Calculated properties

crystal & space group & system & functional & remark & result \\
\hline
Nb₂O₅ with an amorphous structure & - & one N2 molecule, at one cell's lowest site, centred 2.4 Å from the nearest atom of the undisturbed glass, closest contact N to O 2.61 Å & r2SCAN on r2SCAN+rVV10 geometries & not checked against measurements; a learned potential made the glass & solution energy (from the free gas, negative if bound) 0.27 eV \\
orthorhombic Si₂Ti & Cmcm, orthorhombic & Sc at the Si position, the lowest of the inequivalent sites & PBEsol on r2SCAN geometries & not checked against measurements & solution energy (against bulk Sc and bulk Si) 0.82 eV \\
Ta₃N₅ with an amorphous structure & - & one triplet O2 molecule, at one cell's lowest site, centred 2.32 Å from the nearest atom of the undisturbed glass, closest contact O to Ta 2.23 Å & rev-vdW-DF2 on r2SCAN+rVV10 geometries & not checked against measurements; a learned potential made the glass; bonds of the glass change; the search can miss sites where the gas takes an electron or reacts; for the intact gas, which may also react with the glass; the gas is partly an ion, which semilocal DFT favours; some of the gas's spin passes to the glass & solution energy (from the free gas, negative if bound) -0.17 eV \\
hexagonal Si₃Ti₅ & P6₃/mcm, hexagonal & Ir at the Ti position, the lowest of the inequivalent sites, rich limits set by the pure elements or spontaneous vacancies, ignoring other compounds & RPBE on r2SCAN geometries & not checked against measurements & solution energy (Ti-rich, Ir from bulk Ir) 0.01 eV; solution energy (Si-rich, Ir from bulk Ir) -1.19 eV \\